Computed values

bare (101) surface of anatase TiO$_2$, Mg atom (bonded to 2 C, and to 2 O of the surface) of intact adsorbed MgCp2, surface coverage 0.86 nm⁻²
functional: r²SCAN+rVV10
remark: partly dissociated, with a bond stretched by over 18%
shortest bond length Mg-C: 2.26 Å
longest bond length Mg-C: 2.40 Å
shortest bond length Mg-O (to the surface): 1.98 Å
longest bond length Mg-O (to the surface): 2.00 Å
height above the adsorbate-free surface's top heavy atom: 1.1 Å